Calculated properties

a-Ga-Zn-O (cation ratio Ga:Zn = 1:1), Ga atom (bonded to 4 O; 1.83 Å from the defect) at an O vacancy (charge +2; the missing O was bonded to 3 Ga; nearest metals Ga at 1.8 Å, Ga at 1.8 Å, Ga at 2.3 Å, Zn at 3.3 Å and Zn at 3.4 Å) / HSE06 on r2SCAN geometries (remark: such values missed their lab check; a learned potential made the glass; includes a lasting rearrangement of the glass) / ⁷¹Ga C_Q 22.0 MHz
a-InGaZnO (In:Ga:Zn = 3:1:1), Zn atom (bonded to 4 O; 2.61 Å from the defect) at interstitial H (charge +1; as a hydroxyl; nearest metals In at 2.5 Å, Ga at 2.6 Å, Zn at 2.6 Å, In at 2.6 Å and In at 2.7 Å) / HSE06 on r2SCAN geometries (remark: such values missed their lab check; a learned potential made the glass) / ⁶⁷Zn C_Q 25.9 MHz
monoclinic gallium oxide, Se dopant on an O site, off-site Se on a threefold O site with two octahedral Ga neighbors, q = +2, 1×10²⁰ cm⁻³ defects, no phonon scattering by free carriers, averaged over crystal directions / PBEsol (partly with r2SCAN force constants) + T-matrix and Boltzmann transport (remark: the same calculation in r2SCAN missed its lab check on dopants that give free carriers; the defect's scattering is probably a little low) / phonon thermal conductivity at 300 K with mean free paths limited to 20 nm by boundary scattering 4.60 W/m·K / phonon thermal conductivity at 300 K with mean free paths limited to 100 nm by boundary scattering 6.73 W/m·K / phonon thermal conductivity at 300 K with mean free paths limited to 1000 nm by boundary scattering 9.63 W/m·K
reaction 2 Ni(iPr-amd)2(g) + 7 AlI3(g) + 13/2 H2(g) → Ni2Al3(s) + 4 Al(iPr-amd)I2(g) + 13 HI(g), iPr-amd: N,N'-diisopropylacetamidinate / ωB97M(2) with measured sublimation enthalpies and rev-vdW-DF2's formation energy of the solid (remark: the same calculation in ωB97M-V missed its lab check) / ΔH_298K for the reaction -0.52 eV
Al vacancy in the near-interface region of SiO$_{2}$ on polar-face Al$_{0.25}$Ga$_{0.75}$N, 5.8 Å from interface 1 toward the Al$_{0.25}$Ga$_{0.75}$N bulk, metal-polar (0001) Al$_{0.25}$Ga$_{0.75}$N/SiO$_{2}$ boundary, bonds to 4 N / TASK (remark: one site in one model; not converged with the cell's size; an unsure charge correction; the same calculation in HSE06 missed its lab check) / E$_{t}$ − E$_{v}$ (-2/-3), Al$_{0.25}$Ga$_{0.75}$N 1.78 eV
hexagonal rhenium (Re) (space group P6$_{3}$/mmc), Mg impurity / PBEsol on r2SCAN geometries (remark: the same calculation in r2SCAN missed its lab check on differences between solutes) / equilibrium activation enthalpy of vacancy-assisted diffusion, with its most stable site as the zero of energy 5.00 eV
rutile-structured TiO$_{2}$ with Ti-site co-substitution of 1 Ga and 1 V per 16-f.u. supercell, most stable of the configurations tested, unstressed, monoclinic Cm / r2SCAN+rVV10 (remark: not checked against measurements) / average distance from Ti to its bonded neighbors 1.947 angstrom / smallest nearest-neighbor distance around Ti 1.845 angstrom / Ti-site ECoN 5.8 / maximum displacement d$_{max}$ of Ti from its ideal site 0.14 angstrom / average distance from V to its bonded neighbors 1.820 angstrom / smallest nearest-neighbor distance around V 1.743 angstrom
a-InGaZnO (In:Ga:Zn = 1:4:1), Ga atom (bonded to 5 O; 3.92 Å from the defect) at an O vacancy holding one H (charge +1; as H on metal; the missing O was bonded to 2 Ga; nearest metals Ga at 1.8 Å, Ga at 2.4 Å, Zn at 2.7 Å, Ga at 2.9 Å and Zn at 3.0 Å) / HSE06 on r2SCAN geometries (remark: such values missed their lab check; a learned potential made the glass; the sign means little, as η is near 1) / ⁷¹Ga C_Q 20.8 MHz
OH⁻-induced splitting of SiH$_{2}$(GeH$_{3}$)-GeH$_{3}$ (SiGe model cluster) at its Si–Ge bond under aqueous conditions, with 6 extra explicit water molecules and 1 M etchant, via an associative route / ωB97M-V/SMD//B3LYP-D4 (remark: this method missed its lab check) / Gibbs energy change ΔG for forming the prereaction complex from the separated reactants at 25 °C 29.4 kJ/mol / Gibbs free energy of the first transition state (Si-O bond formation) relative to the separated reactants at 25 °C 51.2 kJ/mol / Gibbs free energy of the first intermediate (adduct) relative to the separated reactants at 25 °C 20.5 kJ/mol / ΔG‡(TS2) with respect to the separated reactants for Si–Ge bond scission at 25 °C 54.6 kJ/mol / ΔG of the second intermediate vs. separated reactants (bond broken, new group bound to the center, 25 °C) 12.7 kJ/mol / free energy of the H-transfer transition state TS3 relative to the isolated reactants at 25 °C 22.8 kJ/mol
SiH3Cl adsorbed on Si-terminated MnP-type RhSi(011) (axes b < a < c) precovered with 4.4 PF3 per nm², surface cell area 1.58 nm² / optB88-vdW//rev-vdW-DF2 (remark: the same calculation in rev-vdW-DF2 missed its lab check on clean surfaces; an adsorbed state may be short-lived; it binds differently on the clean surface) / shift in adsorption energy vs. the clean surface (positive if weaker) 0.13 eV
surface reaction pentane-2,4-dionate(a) → CH$_{3}$C(O)CC(CH$_{3}$)O(a) + H(a) over Co/Si-terminated CoSi$_{2}$(110), acac: acetylacetonate / rev-vdW-DF2 / C-H bond length in the transition state (breaking bond) 1.88 angstrom / magnitude of the TS imaginary frequency with the slab atoms held fixed 577 cm⁻¹ / transition-state net Bader charge of the adsorbate -2.37 e / ZPE(TS) − ZPE(reactant state) -0.17 eV
adsorbate-free Ta (110) facet, surface Ta atom (bonded to H and 10 Ta, and to Ru of the adsorbate; 0.1 Å above the adsorbate-free surface's top heavy atom) beside reacted Ru(EtCp)2 (split into C14H17Ru (on Ta) and H (on Ta)), surface coverage 0.81 nm⁻² / r2SCAN+rVV10 (remark: other products may be lower) / bond distance R(Ta–H) 2.05 angstrom / smallest bonded Ta–Ta distance 2.80 angstrom / d$_{max}$(Ta–Ta) 3.40 angstrom / Ta(surface)-Ru(adsorbate) bond distance 2.66 angstrom
BeSe (space group F-43m), in tension along [100], other stresses relaxed / r2SCAN meta-GGA / relative change in volume ΔV/V$_{0}$ under 15% tensile strain 8.4 % / relative change in volume ΔV/V$_{0}$ under 17.5% tensile strain 10.1 % / relative change in volume ΔV/V$_{0}$ under 20% tensile strain 12.0 % / relative change in volume ΔV/V$_{0}$ under 22.5% tensile strain 13.9 % / relative change in volume ΔV/V$_{0}$ under 25% tensile strain 16.0 % / relative change in volume ΔV/V$_{0}$ under 27.5% tensile strain 18.1 %
o-hafnium oxide (space group Pca2$_{1}$), H-H pair (H$_\text{i}$–H$_\text{i}$), charge state -2, C1 symmetry / RPBE at r2SCAN's lattice / smallest bond length r(H–Hf) at the defect centre (96-site cell, one-point Brillouin-zone sampling) 1.904 angstrom / mean hydrogen–hafnium neighbour distance (2 neighbours), defect's H lying farther from its nearest Hf, 96-site cell, single-k-point sampling 1.978 angstrom
silicon (Si), Sb-Si pair (Sb$_\text{Si}$–Si$_\text{i}$), M$_{tot}$ = 1 μ_B at q = +2, M$_{tot}$ = 0 μ_B at q = +1 / r2SCAN meta-GGA (remark: it has rearranged away from the named sites; the pair isn't bound at some charges; such barriers missed their lab check, and real ones can be far lower) / Marcus barrier for electron capture in charge state +2 0.50 eV / classical hole capture barrier at charge +1 from the configuration coordinate diagram 0.02 eV / Marcus barrier height for hole trapping at the defect with charge +1 0.02 eV
a-In-Ga-O (cation ratio In:Ga = 1:2), O atom (neighbours Ga at 1.88 Å (which has 5 O), In at 2.16 Å (5 O), In at 2.20 Å (5 O), Ga at 2.20 Å (5 O); 1.39 Å from the defect) at an O vacancy (charge 0; the missing O was bonded to 2 In and 2 Ga; nearest metals In at 1.8 Å, Ga at 2.1 Å, Ga at 2.1 Å, In at 2.6 Å and Ga at 3.3 Å) / LAK with a full core hole on r2SCAN geometries (remark: such values missed their lab check; a learned potential made the glass) / defect-induced shift of the same atom's O K-edge onset 0.55 eV / O K-edge XAS spectral centroid relative to that of the same atom in the absence of the defect -0.37 eV
4H-silicon carbide, B-Cl pair (B$_\text{Si}$–Cl$_\text{C}$), 4H polytype, charge 0, on the C site with 4 Si at 1.88 to 1.90 Å and the Si site with 4 C at 1.88 to 1.89 Å, atom: B with 3 C at 1.64 to 1.65 Å, part of the defect / r2SCAN ΔSCF (remark: such values missed their lab check, which had only other elements) / B 1s core-level binding energy shift relative to substitutional B on the Si site in charge state -1 0.47 eV / B 1s initial-state CLS vs. B_Si (q = -1) 0.95 eV / final-state contribution to the B 1s core-level shift relative to B on the Si site in charge state -1 -0.48 eV
the reaction RuO4* → RuO3* + O* on Ru(0001) precovered with 5.9 CH3 per nm², 1.02 nm² cell / rev-vdW-DF2 / Ru-O bond length in the transition state (breaking bond) 2.31 angstrom / magnitude of the TS imaginary frequency with the slab atoms held fixed 34 cm⁻¹ / transition-state net Bader charge of the adsorbate -2.17 e / ZPE(TS) − ZPE(reactant state) -0.01 eV
a-Ga-Zn-O (cation ratio Ga:Zn = 1:2), O atom (bonded to 4 Zn at 1.91 to 2.17 Å), pristine structure from quench run 3 / HSE06 on r2SCAN geometries (remark: such values missed their lab check; a learned potential made the glass) / ¹⁷O quadrupolar coupling constant C_Q 1.39 MHz
individual Ni adatom at the Pt(111) B-step with triangular microfacets / r2SCAN+rVV10 (remark: the slab's magnetism may be an artefact) / adatom energy at the step bottom relative to the terrace -0.628 eV
sapphire (alumina), Ca dopant on an Al site, charge 0, spin 1/2, about C1 symmetry, nucleus: O with 4 Al at 1.87 to 2.15 Å and 1 O at 2.12 Å, 2.12 Å from the atom with the most spin / HSE06 hybrid DFT / ¹⁷O hyperfine coupling (A$_{xx}$ + A$_{yy}$ + A$_{zz}$)/3 -60.7 MHz / anisotropic ¹⁷O hyperfine coupling constant b (A∥ = a + 2b) -75.4 MHz / e²qQ/h for ¹⁷O -7.80 MHz / η 0.44 / integrated spin magnetization in the atom's Voronoi volume 0.456 electrons / spin-up minus spin-down s occupation in the atom's PAW sphere 0.011 electrons
gas-phase reaction HfCl$_{4}$ + CH$_{3}$CH$_{2}$OH → Hf(CH$_{3}$CH$_{2}$O)Cl$_{3}$ + HCl / CCSD(T)//ωB97X-D3(BJ) (remark: the same calculation in ωB97M-V missed its lab check on activation energies; its basis overbinds saddles with such heavy atoms, so the barrier is probably too low) / enthalpy of activation at 298 K (singlet pathway, from separated reactants) -9.1 kJ/mol
an N dangling bond (backed by two Si and one Ga) near the interface of Si3N4 on the polar faces of GaN, 1.3 Å into the amorphous Si3N4 from interface 1, the Ga face, (0001), of GaN against Si3N4 / HSE06 hybrid DFT (remark: one site in one model; shallow levels aren't counted; the carrier is trapped on other atoms nearby) / charge state with minimum formation energy at the GaN VBM 1 e / stable charge state at the CBM of GaN -1 e
substrate-free film of 4 cation layers cut parallel to (110) from crystalline GeO$_{2}$ of the α-PbO$_{2}$ structure type (Pbcn), reference cell for hkl: 4.3 × 5.3 × 4.8 Å, adsorbate loading per face: 3 H$_{2}$O per 33 Å² / r2SCAN+rVV10 (remark: not checked against measurements) / total energy referenced to the bulk P42/mnm rutile phase and isolated H$_{2}$O molecules (T = 0 K) -59.0 meV per cation / excess energy of the underlying bulk polymorph over bulk rutile (P42/mnm) 99.7 meV per cation
bare AlN(10$\bar{1}$0) surface, reaction Si2Cl6 → SiCl3* + SiCl3* (dissociative adsorption; SiCl3 = trichlorosilyl), 0.93 nm² surface cell / ωB97M-V//r2SCAN+rVV10 (remark: not checked against measurements) / reaction energy from separated reactants to product -3.65 eV
wurtzite ZnO (space group P63mc), Ag on Zn's site next to N on O's site, charge +1, spin 1/2, about Cs symmetry, nucleus: Zn with 3 O at 1.94 to 1.96 Å, 3.09 Å from the atom with the most spin, mean of 2 alike / PBEsol on HSE06 geometries (remark: this charge is never the stable one; the ground state is unsure) / ⁶⁷Zn electric quadrupole coupling e²qQ/h 27.7 MHz / integrated spin magnetization in the atom's Voronoi volume -0.022 electrons
S_Al substitutional defect at the coincidence-site interface of RuAl(110) and TiN(111) with N termination of TiN, solute coverage 1 atom per 1.64 nm², 13:21 coincidence cell, 11.3° rotation, TiN strained 1.7% and -1.2% / r2SCAN meta-GGA (remark: not checked against measurements; an idealized interface, with no sites tried inside the TiN; the host has moments that may be an artifact; may not be fully relaxed) / energy of segregation to the TiN free surface created by fracture, from a substitutional site in bulk RuAl (negative if exothermic) 2.03 eV
gas-phase dissociation Y(OH)(OEt)2 → Y(OEt)2 + OH / r2SCAN-D4//ωB97X-D3(BJ) (remark: not checked against measurements) / bond dissociation energy at 0 K 5.09 eV
SrF2(111), reaction SrBr* + F* + HBr(g) → SrBr2* + HF(g) at a top Sr atom (originally bonded to 7 F), 1.29 nm² cell / HSE06-D3(BJ)//r2SCAN+rVV10 (remark: not checked against measurements; a state may be metastable) / energy change on ligand uptake -0.36 eV
wurtzite Al$_{0.75}$Sc$_{0.25}$N co-doped with Be on 8.33% of cation sites and O on 8.33% of anion sites, zero external stress, single Al$_{32}$Sc$_{12}$Be$_{4}$N$_{44}$O$_{4}$ SQS cell, concerted ferroelectric switching via layered hexagonal geometry / HSE06 on r2SCAN+rVV10 geometries / calculated energy band gap (at the transition state) 3.20 eV
acetic acid adsorbed on TiN(111), with a full layer of F in the places of the next N, molecular adsorption, coverage 1.08 nm⁻² / rev-vdW-DF2 (remark: not checked against measurements; an idealized termination) / adsorbate binding energy E$_{b}$ (more negative = stronger binding) -0.26 eV
aqueous cleavage of the Si-Sb bond of SiH2(OH)-SbH2 (a cluster model of antimony-doped silicon) by OH⁻ with N(CH3)4⁺, 1 M pre-complexed etchant, +3 explicit H2O, direct reaction, no adduct formed / PBE0-D3(BJ)/SMD//B3LYP-D4 (remark: this method missed its lab check) / overall free-energy barrier ΔG‡ (25 °C, largest climb from the reactants or any earlier minimum) 56.9 kJ/mol / log10 of the reaction rate per bond in 1/s from the Eyring equation at 25 °C with the preassociated etchant complex at 1 M 2.8